DFT results

Within DFT (r2SCAN), a Hf interstitial in Al₃Hf in I4/mmm (D022 structure) (remark: not checked against measurements; its lowest form is Hf on Al's site plus Al interstitial; a lower path may exist) is found to have a pressure derivative of the migration enthalpy, ∂Hm/∂p, for hops along c of 8.4 Å^3, an attempt frequency ν* along the c axis (Vineyard) of 28 THz and a magnitude of the imaginary frequency at the saddle point along c of 3.1 THz. Within r2SCAN+rVV10, a surface Hf atom (bonded to 7 O, and to F of the adsorbate; 4.5 Å below the adsorbate-free surface's top heavy atom) beside reacted F2 (split into 2 × F (on Hf)) on amorphous HfO₂ surface with F at an areal density of 6.7 atoms/nm² (coverage 0.84 per nm²) (remark: one small patch, and a learned potential made the glass; the surface is metastable, as it has a lower form; other products may be lower) is found to have a smallest bond length d(Hf–O) of 2.00 Å, a largest bonded Hf–O distance of 2.31 Å and a surface–adsorbate Hf–F bond length of 2.34 Å. Within ωB97M-V//ωB97X-D3(BJ), gaseous GeH3(hmds) (name: (bis(trimethylsilyl)amino)germane) is found to have a N 2p contribution to the orbital from which the electron is removed in vertical ionisation of 63 %, a C 2p contribution to the orbital from which the electron is removed in vertical ionisation of 22 %, a H 1s contribution to the orbital from which the electron is removed in vertical ionisation of 9 % and a r_rms of the orbital vacated on vertical ionisation of 2.0 Å. An O atom (bonded to 3 In; 3.66 Å from the defect) at interstitial H (charge -1; as a hydroxyl; nearest metals Zn at 2.6 Å, In at 2.7 Å, Ga at 3.4 Å, Ga at 3.5 Å and Zn at 3.6 Å) in amorphous InGaZnO₄ with a low mass density of 5.24 g cm⁻³ was studied in DFT (r2SCAN) (remark: not checked against measurements; a learned potential made the glass; metals trap two of the electrons, and in HSE06 such forms are almost never as stable as charge +1; includes a lasting rearrangement of the glass; without the cell's charged background, about 0.2 eV higher per unit of positive charge; with the core hole its sign may differ), where its initial-state ΔBE(O 1s) vs. the O mean in the defect-free film equals -0.56 eV and its initial-state contribution to the O 1s binding energy shift, referenced to the same atom with no defect present equals -0.07 eV. Within rev-vdW-DF2, the band of the Hf-O stretch of O bonded to Hf and two Zr (mixed with the skeletal bend at Zr bonded to seven O; one mode per cell) at the reacting site before the step HfCl3* → HfCl2* + Cl* (earlier: HfCl4 dissociates at its bond to Cl) on bare (-111) surface of monoclinic ZrO₂ (1.3 nm² cell) is found to have an average length of the stretching bonds of 1.980 Å. gaseous W(vtms)(CO)4⁺ (doublet, rearranged, cation of: tetracarbonyl(vinyltrimethylsilane)tungsten) was studied in ωB97X-D3(BJ), where its zero-point vibrational energy equals 5.178 eV. Within RPBE//rev-vdW-DF2, the dissociation of adsorbed H₂O into adsorbed OH and H on O-covered, Si-terminated tetragonal WSi₂(112) (14.5 O nm⁻²) (1.24 nm² cell) (remark: not checked against measurements; the surface itself rearranges; the layer rearranges into a higher form than its reference, and a lower one may exist; the layer rearranges into a lower form than its reference; the layer has a lower arrangement that the search missed; may include a further rebuilding of the surface) is found to have a reaction energy E_rxn, non-interacting separate adsorbates of -1.16 eV. Within ωB97M-V//r2SCAN+rVV10, OH on fluorinated cubic bixbyite In₂O₃(111) at 10.1 F nm⁻² (coverage 0.56 per nm², intact) (remark: not checked against measurements; one of several forms of this termination; a bond of the surface opens) is found to have an E_ads (negative for stable adsorption) of -1.14 eV.